First-principles data

- CdGeLa<sub>2</sub>O<sub>6</sub> (R-3): derived from the RPA on the volume (on PBEsol's orbitals) ρ<sub>RPA</sub> 7.16 g/cm^3